First-principles data

α-cristobalite SiO₂ (101) with silanol number αOH = 4.9 nm⁻² (single silanols), N atom (bonded to 2 C and Ga) of intact adsorbed Ga(NMe2)3, 0.61 nm⁻² coverage by r²SCAN ΔSCF on r²SCAN+rVV10 geometries (remark: not checked against measurements; at best metastable, as a reacted form is lower) → core-level N 1s binding-energy shift (relative to N bonded to 2 C and Ga in gaseous Ga(NMe2)3) 0.12 eV, initial-state part of the N 1s shift (relative to N bonded to 2 C and Ga in gaseous Ga(NMe2)3) 0.68 eV, final-state (screening) part of the N 1s shift (relative to N bonded to 2 C and Ga in gaseous Ga(NMe2)3) -0.56 eV
(111) face of TiN with a full O adlayer, one-third H-capped, occupying the positions of the missing next N layer, N atom (in C6H16N, which has no bond to the surface; bonded to H and 3 C; donating an H bond to O) of reacted NEt3 (turned into C6H16N (with H from the slab, with no bond to the surface)), 1.08 nm⁻² coverage by PBEsol ΔSCF on r²SCAN+rVV10 geometries (remark: not checked against measurements; an idealized termination; other products may be lower; the hole is probably overscreened in this small cell; a charge-transfer final state, so the main line may lie higher) → core-level N 1s binding-energy shift (relative to N bonded to 3 C in gaseous NEt3, after adding the adsorbate-free surface's work function) 1.93 eV
amorphous HfO₂ with a surface OH density of 6.7 nm⁻², N atom (bonded to C and N, and to Hf of the surface) of intact adsorbed 1,2,4-triazole, 0.84 nm⁻² coverage by HSE06 ΔSCF on r²SCAN+rVV10 geometries (remark: not checked against measurements; one small patch, and a learned potential made the glass) → core-level N 1s binding-energy shift (relative to N bonded to C and N in gaseous triazole) -0.65 eV
bare RuAl(110) surface, N atom (bonded to 2 C and Si) of intact adsorbed SiH3(NiPr2), 1.00 nm⁻² coverage by PBEsol ΔSCF on r²SCAN+rVV10 geometries (remark: not checked against measurements; at best metastable, as a reacted form is lower) → N 1s core-electron binding energy shift (ΔCEBE) relative to N attached to 2 C and Si in an isolated SiH₃(NiPr₂) molecule, once the adsorbate-free surface's work function is added -0.48 eV
bare Ru(0001), N atom (in C10H24N3W; bonded to 2 C and W) of reacted W(NtBu)2(NMe2)2 (split into C10H24N3W (on Ru) and C2H6N (on Ru)), coverage 0.63 per nm² by RPBE ΔSCF on r²SCAN+rVV10 geometries (remark: not checked against measurements; other products may be lower) → core-level N 1s binding-energy shift (relative to N bonded to 2 C and W in gaseous W(NtBu)2(NMe2)2, after adding the adsorbate-free surface's work function) -0.19 eV
clean (111) surface of copper, N atom (in FN; bonded to F, and to 3 Cu of the surface) of reacted NF3 (split into FN (on Cu) and 2 × F (on Cu)), 1.14 nm⁻² coverage by PBEsol ΔSCF on r²SCAN+rVV10 geometries (remark: not checked against measurements; other products may be lower) → N 1s chemical shift from nitrogen bonded to 3 F in the free NF₃ molecule, vacuum-referenced by adding the adsorbate-free surface's work function -10.96 eV
bare NiAl(110), N atom (in H7NSi3; bonded to 3 Si, and to Al of the surface) of reacted trisilylamine (split into H7NSi3 (on Al and Ni) and 2 × H (on Ni)), coverage 1.08 per nm² by RPBE ΔSCF on r²SCAN+rVV10 geometries (remark: not checked against measurements; other products may be lower) → N 1s chemical shift from nitrogen bonded to 3 Si in the free SiH₃(NSi₂H₆) molecule, vacuum-referenced by adding the adsorbate-free surface's work function -1.45 eV
zinc-blende SiGe, silicon-site nitrogen (N_{Si}), an ordered alloy, charge +1, atom: N with 4 Ge at 2.12 to 2.13 Å, part of the defect by HSE06 ΔSCF on r²SCAN geometries (remark: such values missed their lab check; the reference defect: metastable, as the same atoms form a lower defect; one k-point can split like atoms by about 0.3 eV; less sure, as charge may have moved towards the hole) → N 1s core-level shift with respect to N_Si in the -1 charge state 1.98 eV
SiO2 on Si3N4 (model 2), N atom (bonded to 3 Si at 1.73 to 1.77 Å; 3.2 Å from the defect's centre; 5.2 Å into the amorphous Si3N4 from the interface) at a Si dangling bond (backed by three N) (charge -1; 5.4 Å into the amorphous Si3N4 from the interface) in a stack by PBEsol ΔSCF on HSE06 geometries (remark: atoms' shifts narrowly missed their lab check; one small model of the interface; the defect has rebonded away from its first site) → N 1s BE shift (reference: mean peak position inside the amorphous Si₃N₄, defect absent) 0.17 eV, initial-state N 1s CLS vs. the mean line of the defect-free a-Si₃N₄ interior 0.24 eV, N 1s CLS, screening part (ref. mean line inside defect-free a-Si₃N₄) -0.07 eV
clean (1̄11) face of ZrO₂ in the monoclinic phase, N atom (bonded to 2 C and Hf, and to Zr of the surface; one of 2 alike) of intact adsorbed Hf(NEtMe)4, 0.75 nm⁻² coverage by HSE06 ΔSCF on r²SCAN+rVV10 geometries (remark: not checked against measurements) → N 1s core-level shift relative to N bonded to 2 C and one Hf in gas-phase Hf(NEtMe)4 -0.19 eV
bare amorphous InGaZnO4, N atom (bonded to 2 C and Si, and to Ga of the surface; one of 2 alike) of intact adsorbed SiH(NMe2)3, coverage 0.86 per nm² by HSE06 ΔSCF on r²SCAN+rVV10 geometries (remark: not checked against measurements; one small patch, and a learned potential made the glass; at best metastable, as a reacted form is lower; a bond of the surface opens) → N 1s binding energy shift with respect to N bound to 2 C and one Si in gaseous tris(dimethylamino)silane 1.37 eV
β-Si₃N₄, silicon-site tin (Sn_{Si}), charge -2, atom: N with 2 Si at 1.62 Å, 1.8 Å from the defect by r²SCAN ΔSCF (remark: such values missed their lab check) → nitrogen 1s core-electron binding energy minus its value at the same site in the defect-free lattice -3.52 eV, N 1s XPS chemical shift vs. the mean of all nitrogen sites in the defect-free crystal -3.82 eV, initial-state N 1s binding-energy shift with respect to the corresponding site in the pristine crystal -3.36 eV, final-state contribution to the N 1s core-level shift relative to the same site in the perfect crystal -0.16 eV
Si3N4 on Si(001), N atom (bonded to 3 Si at 1.75 to 1.79 Å; 2.9 Å from the defect's centre; 2.9 Å into the amorphous Si3N4 from the interface) at interstitial H (charge +1; 1.5 Å into the amorphous Si3N4 from the interface) in a stack by HSE06 ΔSCF (remark: atoms' shifts narrowly missed their lab check; one small model of the interface) → defect-induced shift in the N 1s binding energy of the same atom 0.85 eV
GaN, gallium-site germanium complexed with a nitrogen interstitial (Ge_{Ga}–Nᵢ), charge 0, atom: N with 1 N at 1.43 Å and 2 Ga at 1.84 Å, part of the defect by r²SCAN ΔSCF (remark: such values missed their lab check) → change in nitrogen 1s binding energy from its perfect-crystal value -0.50 eV, initial-state term of ΔEB(N 1s) (defective minus perfect crystal) -0.81 eV, final-state contribution to the N 1s core-level shift relative to the perfect crystal 0.31 eV
clean (110) surface of molybdenum, N atom (bonded to H, N and C, and to Mo of the surface) of intact adsorbed 1,2,4-triazole, 0.89 nm⁻² coverage by PBEsol ΔSCF on r²SCAN+rVV10 geometries (remark: not checked against measurements) → core-level N 1s binding-energy shift (relative to N bonded to H, C and N in gaseous triazole, after adding the adsorbate-free surface's work function) -2.38 eV
Al₀.₂₅Ga₀.₇₅N/Si₃N₄ heterostructure formed on the polar surfaces of Al₀.₂₅Ga₀.₇₅N, N atom (bonded to 3 Si at 1.73 to 1.86 Å; 3.0 Å from the defect's centre; 3.9 Å into the amorphous Si3N4 from the interface at the N face (000-1) of Al0.25Ga0.75N) at an N vacancy (charge +3; 1.8 Å into the amorphous Si3N4 from the interface at the N face (000-1) of Al0.25Ga0.75N) in a stack by PBEsol ΔSCF on HSE06 geometries (remark: atoms' shifts narrowly missed their lab check; one small model of the interface; includes this model's interface dipole) → ΔBE(N 1s) vs. the interior average of defect-free Al₀.₂₅Ga₀.₇₅N 1.44 eV, ΔE_init(N 1s) relative to the mean binding energy inside defect-free Al₀.₂₅Ga₀.₇₅N 1.04 eV, contribution of final-state effects to the nitrogen 1s XPS peak shift from the mean position inside the Al₀.₂₅Ga₀.₇₅N without the defect 0.40 eV